DFT results

| formula | space group | method | shear modulus (Hill average) [GPa] | Young's modulus (Hill average) [GPa] | highest zone-centre vibration of the computed cell [cm⁻¹] | energy of mixing from Pt4Pd and Pt4Au in the R-3m structure [meV/atom] |
|---|---|---|---|---|---|---|
| Pt12Pd2Au | C2/m | EAM (force field) | 56.84 | 159.0 | 179.0 | -2.677 |